Calculations on YAg(100) grown on PdS2(001) with r2SCAN+rVV10 yield a shortest interatomic distance across the interface of 2.56 Å.
Calculations on TbAs(100) grown on AlF3(11-20) with r2SCAN+rVV10 yield a shortest interatomic distance across the interface of 2.20 Å and an interface dipole (ID) of -2.18 eV.
With r2SCAN+rVV10, we obtain for ZrB2(11-20) grown on PbSb2O6(10-12) a shortest interatomic distance across the interface of 1.44 Å and an interface dipole (ID) of -0.87 eV.
Calculations on Im-3m W(110) on Fd-3m Ca2Nb2O7(110) with r2SCAN+rVV10 yield a shortest interatomic distance across the interface of 2.00 Å and an interface dipole (ID) of 1.72 eV.
Calculations on FeCo(110) grown on YScO3(001) with r2SCAN+rVV10 yield a shortest interatomic distance across the interface of 1.89 Å and an interface dipole (ID) of 1.48 eV.
Calculations on Sc3InN(111) grown on rhombohedral MoS2(0001) with r2SCAN+rVV10 yield a shortest interatomic distance across the interface of 2.50 Å and an interface dipole (ID) of -0.84 eV.
Calculations on LaMg(110) grown on ErAuSn(110) with r2SCAN+rVV10 yield a shortest interatomic distance across the interface of 2.71 Å and an interface dipole (ID) of -0.71 eV.
With r2SCAN+rVV10, we obtain for V2B3(010) grown on AlSb(110) a shortest interatomic distance across the interface of 2.28 Å and an interface dipole (ID) of -0.40 eV.